Computed values

crystal  space group  system  theory  net magnetic moment μ [μ_B/atom]
monoclinic gadolinium titanium oxide Gd2Ti2O7  C2/m, #12  -  r2SCAN meta-GGA  1.3
Co7Au  Fm-3m  on the lattice of Co7Cu  WC  1.4